DFT results

LDA run on orthorhombic HfFeB₄ (Cmmm), point defect Ga_B (site 2 of 3), 1/16 substitution finished: density of states N(E) averaged over approximately E_F ± 0.4 eV = 0.382 states/eV per atom
HSE03 run on (010) monoclinic MgLu₂TiO₆ surface (P2₁/c), 5.5-Å-thick slab finished: computed lowest direct bandgap = 4.419 eV
HISS run on cubic Ti₃Zn₃N (Fd-3m), point defect S_N, 1/4 substitution finished: density of states N(E) averaged over approximately E_F ± 0.4 eV = 0.469 states/eV per atom
r²SCAN run on tetragonal RhAl₃ (P4₂/mnm) finished: density of states N(E) averaged over approximately E_F ± 0.4 eV = 0.203 states/eV per atom